{"formula": "orthorhombic Pca2_1 HfO₂:Al (6.25% of cation sites) with compensating vacancies on 1.56% and additional uncompensated vacancies on 1.56% of the O sites", "case": "0 GPa, Hf₃₀Al₂O₆₂ quasirandom supercell, single configuration, single domain, 1-axis on the long axis, 3-axis on the polarization vector as defined from cubic fluorite", "xc": "HSE06", "remark": "not checked against measurements", "elastic constant C44 [GPa]": 81, "elastic constant C55 [GPa]": 62, "elastic constant C66 [GPa]": 109}
{"formula": "polar orthorhombic HfO₂ (space group 29) with cation-site Yb at 12.5% and compensating O vacancies on 3.12% of the O sublattice", "case": "0 GPa, Hf₂₈Yb₄O₆₂ quasirandom supercell, single configuration, single domain, 1-axis on the long axis, 3-axis on the polarization vector as defined from cubic fluorite", "xc": "PBEsol", "remark": "not checked against measurements", "elastic constant C44 [GPa]": 74, "elastic constant C55 [GPa]": 56, "elastic constant C66 [GPa]": 101}
{"formula": "polar orthorhombic (Pca21) ZrO2 with Y on 6.25% of the cation sites, Gd on 6.25% of the cation sites and compensating vacancies on 3.12% of the O sites", "case": "stress-free, one quasi-random Zr28Y2Gd2O62 cell, single domain, axis 1 the long one and 3 along the polarization as counted from fluorite", "xc": "LDA", "remark": "not checked against measurements; a more distorted form of the stress-free polar phase is lower", "elastic constant C44 [GPa]": 65, "elastic constant C55 [GPa]": 65, "elastic constant C66 [GPa]": 98}
{"formula": "ZrO₂:(Y,Nb) in the polar Pca2₁ phase, on 6.25% and 6.25% of cation sites respectively", "case": "Zr₂₈Y₂Nb₂O₆₄ SQS (one configuration), (001) film, in-plane strain +2% biaxial, single domain, long axis labelled 1, polarization axis labelled 3 with its sense taken from the fluorite parent", "xc": "PBEsol", "remark": "not checked against measurements", "elastic constant C44 [GPa]": 74, "elastic constant C55 [GPa]": 60, "elastic constant C66 [GPa]": 91}
{"formula": "polar orthorhombic (Pca21) HfO2 with Sr on 3.12% of the cation sites and compensating vacancies on 1.56% of the O sites", "case": "(111) film at +1% biaxial strain, one quasi-random Hf31SrO63 cell, single domain, axis 1 the long one and 3 along the polarization as counted from fluorite", "xc": "r²SCAN", "remark": "not checked against measurements", "elastic constant C44 [GPa]": 89, "elastic constant C55 [GPa]": 75, "elastic constant C66 [GPa]": 114}
{"formula": "polar orthorhombic Hf₀.₅Zr₀.₅O₂ (space group 29) with cation-site Ga at 12.5% and compensating O vacancies on 3.12% of the O sublattice", "case": "Hf₁₄Zr₁₄Ga₄O₆₂ SQS (one configuration), (001) film, in-plane strain 0% biaxial, single domain, long axis labelled 1, polarization axis labelled 3 with its sense taken from the fluorite parent", "xc": "r2SCAN+rVV10", "remark": "not checked against measurements", "elastic constant C44 [GPa]": 73, "elastic constant C55 [GPa]": 58, "elastic constant C66 [GPa]": 84}
{"formula": "polar orthorhombic (Pca21) ZrO2 with Zn on 3.12% of the cation sites and compensating vacancies on 1.56% of the O sites", "case": "(111) film at 0% biaxial strain, one quasi-random Zr31ZnO63 cell, single domain, axis 1 the long one and 3 along the polarization as counted from fluorite", "xc": "r²SCAN", "remark": "not checked against measurements", "elastic constant C44 [GPa]": 78, "elastic constant C55 [GPa]": 74, "elastic constant C66 [GPa]": 108}
{"formula": "polar orthorhombic ZrO₂ (space group 29) with cation-site Yb at 18.8% and compensating O vacancies on 4.69% of the O sublattice", "case": "0 GPa, Zr₂₆Yb₆O₆₁ quasirandom supercell, single configuration, single domain, 1-axis on the long axis, 3-axis on the polarization vector as defined from cubic fluorite", "xc": "PBEsol", "remark": "not checked against measurements; the polar phase is strongly distorted", "elastic constant C44 [GPa]": 60, "elastic constant C55 [GPa]": 59, "elastic constant C66 [GPa]": 69}
{"formula": "polar orthorhombic (Pca21) HfO2 with Er on 6.25% of the cation sites and compensating vacancies on 1.56% of the O sites", "case": "stress-free, one quasi-random Hf30Er2O63 cell, single domain, axis 1 the long one and 3 along the polarization as counted from fluorite", "xc": "PBEsol", "remark": "not checked against measurements", "elastic constant C44 [GPa]": 85, "elastic constant C55 [GPa]": 81, "elastic constant C66 [GPa]": 118}
{"formula": "polar orthorhombic (Pca21) Hf0.5Zr0.5O2", "case": "(101) film at -1% biaxial strain, one quasi-random Hf16Zr16O64 cell, single domain, axis 1 the long one and 3 along the polarization as counted from fluorite", "xc": "r2SCAN+rVV10", "remark": "not checked against measurements", "elastic constant C44 [GPa]": 97, "elastic constant C55 [GPa]": 101, "elastic constant C66 [GPa]": 142}
{"formula": "polar orthorhombic Pca2_1 phase of HfO₂ with 12.5% of its cations replaced by La clustered on neighbouring sites and 3.12% of its O sites vacant for charge compensation", "case": "stress-free Hf₂₈La₄O₆₂ cell, monodomain, 1 = long axis, 3 = polarization direction with fluorite as the nonpolar reference", "xc": "r2SCAN+rVV10", "remark": "not checked against measurements; the polar phase is strongly distorted", "elastic constant C44 [GPa]": 65, "elastic constant C55 [GPa]": 67, "elastic constant C66 [GPa]": 99}
{"formula": "polar orthorhombic Hf₀.₅Zr₀.₅O₂ (space group 29) with cation-site Gd at 6.25% and compensating O vacancies on 1.56% of the O sublattice", "case": "Hf₁₅Zr₁₅Gd₂O₆₃ SQS (one configuration), (001) film, in-plane strain 0% biaxial, single domain, long axis labelled 1, polarization axis labelled 3 with its sense taken from the fluorite parent", "xc": "r2SCAN+rVV10", "remark": "not checked against measurements", "elastic constant C44 [GPa]": 87, "elastic constant C55 [GPa]": 82, "elastic constant C66 [GPa]": 117}
{"formula": "polar orthorhombic (Pca21) Hf0.5Zr0.5O2 with Ge on 3.12% of the cation sites and Ti on 3.12% of the cation sites", "case": "stress-free, one quasi-random Hf15Zr15GeTiO64 cell, single domain, axis 1 the long one and 3 along the polarization as counted from fluorite", "xc": "PBEsol", "remark": "not checked against measurements", "elastic constant C44 [GPa]": 80, "elastic constant C55 [GPa]": 74, "elastic constant C66 [GPa]": 115}
{"formula": "polar orthorhombic Hf₀.₅Zr₀.₅O₂ (space group 29) with cation-site B at 6.25% and compensating O vacancies on 1.56% of the O sublattice", "case": "0 GPa, Hf₁₅Zr₁₅B₂O₆₃ quasirandom supercell, single configuration, single domain, 1-axis on the long axis, 3-axis on the polarization vector as defined from cubic fluorite", "xc": "r²SCAN", "remark": "not checked against measurements", "elastic constant C44 [GPa]": 75, "elastic constant C55 [GPa]": 48, "elastic constant C66 [GPa]": 94}
{"formula": "polar orthorhombic (Pca21) ZrO₂ with Ce on 12.5% of the cation sites", "case": "Zr₂₈Ce₄O₆₄ SQS (one configuration), (001) film, in-plane strain +2% biaxial, single domain, long axis labelled 1, polarization axis labelled 3 with its sense taken from the fluorite parent", "xc": "r²SCAN", "remark": "not checked against measurements", "elastic constant C44 [GPa]": 73, "elastic constant C55 [GPa]": 47, "elastic constant C66 [GPa]": 79}
{"formula": "orthorhombic Pca2_1 HfO₂:Sc (6.25% of cation sites) with compensating vacancies on 1.56% and additional uncompensated vacancies on 3.12% of the O sites", "case": "0 GPa, Hf₃₀Sc₂O₆₁ quasirandom supercell, single configuration, single domain, 1-axis on the long axis, 3-axis on the polarization vector as defined from cubic fluorite", "xc": "PBEsol", "remark": "not checked against measurements", "elastic constant C44 [GPa]": 83, "elastic constant C55 [GPa]": 83, "elastic constant C66 [GPa]": 117}